{"formula": "Si-Si oxidation in SiH2(SiH3)-SiH3 (Si cluster model) by aqueous H2O2 + HF", "case": "3 further explicit waters, etchant at 1 mol/L, its parts already together, one-step oxidation", "xc": "ωB97M-V/SMD//B3LYP-D4", "remark": "this method missed its lab check", "Gibbs free energy of the reactant complex relative to the separated reactants at 25 °C [kJ mol⁻¹]": 28.3, "Gibbs energy of the transition state relative to the separated reactants (2 Si-O bonds form, Si-Si breaks, O-O breaks and 2 H transfers, 25 °C) [kJ/mol]": 129.9, "Gibbs free energy change from the separated reactants to the product complex at 25 °C [kJ mol⁻¹]": -467.3}
{"formula": "monoclinic ZnGaInO4", "sg": "P2/m", "case": "antisite Zn on the Ga sublattice next to antisite Zn on the Ga sublattice, Ga and Zn ordered in rows, charge -1, spin 1/2, about Cs symmetry, nucleus: Zn with 4 O at 1.96 to 2.04 Å, part of the defect, 2.04 Å from the atom with the most spin, mean of 2 alike", "xc": "r2SCAN on HSE06 geometries", "remark": "the isotropic part lacks core polarization", "isotropic hyperfine coupling constant of ⁶⁷Zn [MHz]": -13.0, "axial hyperfine parameter b(⁶⁷Zn) (where A∥ = a + 2b) [MHz]": -0.90}
{"formula": "monoclinic P21/c Hf0.5Zr0.5O2 with 12.5% cation-site Tb doping and 3.12% of O sites vacant for charge compensation", "case": "stress-free, one quasi-random Hf14Zr14Tb4O62 cell", "xc": "r2SCAN", "remark": "not checked against measurements", "pseudocubic short-axis length [angstrom]": 5.182, "intermediate-length cell edge in the pseudocubic setting [angstrom]": 5.231, "longest cell edge in the pseudocubic setting [angstrom]": 5.340}
{"formula": "AlN", "sg": "P6_3mc", "case": "periodically ordered alloy containing 1 Ga_Al per 6 Al lattice sites, wurtzite structure, neutral Al5GaN6 cell of symmetry P31m", "xc": "r2SCAN", "average lattice parameter a referred to the host unit cell [angstrom]": 3.117, "average lattice parameter c referred to the host unit cell [angstrom]": 5.018, "misfit volume per Ga solute atom with respect to the pure host [Å3]": 2.1}
{"formula": "LiF (100)", "case": "reaction Li* + F* + Zn(C2H5)2(g) → Li vacancy + Li(C2H5)(g) + ZnF(C2H5)(g) at a top Li atom (originally bonded to 5 F), 1.18 nm² cell", "xc": "ωB97M-V//r2SCAN+rVV10", "remark": "r2SCAN+rVV10 missed its lab check on which materials etch", "overall reaction energy, normalized per atom removed [eV]": 5.58}
{"formula": "H-terminated Si(001)-(2×1) under +3.0% biaxial strain", "case": "reaction Si3H8(g) + H* → SiH3* + Si2H6(g) (exchange with a surface group; the molecule's Si atom gives one of its own H atoms to the leaving group, and takes the surface's) at a surface Si atom, 2.51 nm² cell", "xc": "HSE06-D3(BJ)//r2SCAN+rVV10", "remark": "not checked against measurements", "reactant adsorption energy (negative if bound) [eV]": -0.68, "reaction energy from separated reactants to separated products [eV]": -0.32, "reaction energy excluding product desorption (separated reactants to adsorbed products) [eV]": -0.69, "energy required to desorb the gaseous product [eV]": 0.37}
{"formula": "amorphous SiO2 with 4.1 OH per nm²", "case": "reaction O-H* + MoF6 → O-MoF5* + HF at a full inhibitor layer of bis(dimethylamino)dimethylsilane (bound by SiMe2(NMe2)2 + H* → SiC4H12N* + C2H7N; 2.1 per nm²), less one molecule per cell,, 1.45 nm² cell", "xc": "r2SCAN+rVV10", "remark": "not checked against measurements; its electronic state is in doubt; one patch of a glass that a learned potential made; the reference layer relaxed to a lower form; the slab has a lower form", "activation energy E_a referenced to the adsorbed state [eV]": 0.93}
{"formula": "B3 AlP", "case": "S replacing P, charge +1, no free-carrier scattering, 1e20 defects/cm³", "xc": "PBEsol (partly with r2SCAN force constants) + T-matrix and Boltzmann transport", "remark": "the same calculation in r2SCAN missed its lab check on dopants that give free carriers; the defect's scattering is probably a little low", "decrease in the lattice contribution to the thermal conductivity at 300 K [%]": 5.3, "excess thermal resistivity at 300 K [m K/kW]": 0.67}
{"formula": "Si4O5N2-covered Si(001)", "case": "Si atom (bonded to 3 O at 1.62 to 1.68 Å and 1 N at 1.75 Å; 4.4 Å from the defect's centre; 2.8 Å into the amorphous Si4O5N2 from the interface) at interstitial H (charge +1; 4.9 Å into the amorphous Si4O5N2 from the interface) in a stack", "xc": "r2SCAN ΔSCF on HSE06 geometries", "remark": "atoms' shifts narrowly missed their lab check; one small model of the interface; the frozen core made Si's shifts 12% too large in test molecules; includes this model's interface dipole", "Si 2p binding energy minus its mean over interior atoms of the silicon without the defect [eV]": 4.69}
{"formula": "gas-phase dissociation SnCl2(OEt) → SnCl(OEt) + Cl", "xc": "PBE0-D3(BJ)//ωB97X-D3(BJ)", "remark": "not checked against measurements", "BDE(0 K) [eV]": 1.89}
{"formula": "wurtzite CoO(0001) with 5.7 bridging OH per nm² (a model of cobalt's native oxide) versus methylated amorphous SiO2 (a model of SiOCH), with 2.8 Si-CH3 and 1.4 OH per nm²", "case": "initial uptake of bis(ethylcyclopentadienyl)ruthenium with no inhibitor, precursor at 10 Pa", "xc": "transition-state theory on HSE06-D3(BJ)//r2SCAN+rVV10 (no better than guessing on published processes)", "remark": "r2SCAN+rVV10 missed its lab check on sticking probabilities; first steps on ideal surfaces, not a film's selectivity; one patch of a glass that a learned potential made; the limits are for a further step that takes 1 s or no time; the slab may have a lower form; this approach missed its lab check on selectivity; uptake on SiOCH may be too high; uptake on oxidised Co may be too high", "lower bound on log₁₀(r_Co,ox/r_SiOCH) for oxidized Co at 150 °C": 12.6, "upper limit of log10 of the uptake rate on oxidised Co over that on SiOCH at 150 °C": 15.9}
{"formula": "rutile-phase TiO2 containing 2 La in place of Ti and 2 F in place of O per 8 formula units", "case": "lowest arrangement found, stress-free, space group P1, the ideal rutile cell's axes a ≤ b", "xc": "PBEsol", "remark": "the same calculation in PBEsol on the r2SCAN+rVV10 structure missed its lab check; the rutile cell is partly reconstructed", "aa component of the electronic dielectric tensor": 4.98, "b-axis optical permittivity": 4.79, "high-frequency dielectric constant along c": 5.50}
{"formula": "clean (100) surface of MgO", "case": "reaction Mg* + 2 HCl(g) + PMe3(g) → Mg vacancy holding 2 H + MgCl2(PMe3)(g) at a top Mg atom (originally bonded to 5 O), 1.41 nm² cell", "xc": "rev-vdW-DF2//r2SCAN+rVV10", "remark": "not checked against measurements", "overall reaction energy, normalized per atom removed [eV]": -0.02}
{"formula": "Ru (0001), bare", "case": "reaction HfCp(NMe2)3 → C11H22HfN3* + H* (by C-H scission; HfCp(NMe2)3 = (cyclopentadienyl)tris(dimethylamido)hafnium) at a full inhibitor layer of butylphosphonic acid (bound by BuPO3H2 → PC4H10O3* + ½ H2; 5.7 per nm²), less one molecule per cell,, 1.57 nm² cell", "xc": "rev-vdW-DF2//r2SCAN+rVV10", "remark": "not checked against measurements; from a constrained structure, not a true saddle; the reference layer relaxed to a lower form", "apparent barrier (transition state vs. separated reactants) [eV]": 4.85, "activation energy E_a referenced to the adsorbed state [eV]": 5.41, "transition-state energy difference between the inhibited and uninhibited surfaces (inhibited − uninhibited, each at its best site) [eV]": 7.18}
{"formula": "amorphous In-Ga-Zn oxide (In:Ga:Zn = 2:1:2)", "case": "In atom (neighbours O at 2.04, 2.06, 2.16 and 2.27 Å; H at 1.80 Å; nearest metal Zn at 2.78 Å; 1.8 Å from the defect) at interstitial H (charge -1; as H on metal; nearest metals In at 1.8 Å, Zn at 1.8 Å, In at 3.0 Å, Zn at 3.1 Å and Zn at 3.2 Å)", "xc": "r2SCAN", "remark": "such values missed their lab check, which had only other elements; a learned potential made the glass; usually not the lowest form at this charge", "indium-115 quadrupolar coupling C_Q [MHz]": -183, "quadrupolar asymmetry parameter η_Q": 0.60}
{"formula": "non-crystalline In–Ga–Zn oxide with [In]:[Ga]:[Zn] = 1:4:1", "case": "O atom (bonded to 3 Ga and 1 Zn at 1.84 to 2.29 Å), defect-free, quenched sample 2", "xc": "HSE06 on r2SCAN geometries", "remark": "such values missed their lab check; a learned potential made the glass; the sign means little, as η is near 1", "NQCC C_Q for ¹⁷O [MHz]": 2.95}